{"formula": "LiGeSbTe3", "sg": "P1, No. 1", "xc": "r²SCANh", "magnetic moment per atom [μB/atom]": 0.00}
{"formula": "NbTl3Se4", "sg": "I-43m, No. 217", "xc": "r2SCAN meta-GGA", "magnetic moment per atom [μB/atom]": 0.00}
{"formula": "Cs2GeCl6", "sg": "Fm-3m, No. 225", "xc": "r²SCANh", "magnetic moment per atom [μB/atom]": 0.00}
{"formula": "In2KSb2", "sg": "C2/m, No. 12", "xc": "r²SCAN+rVV10", "magnetic moment per atom [μB/atom]": 0.00}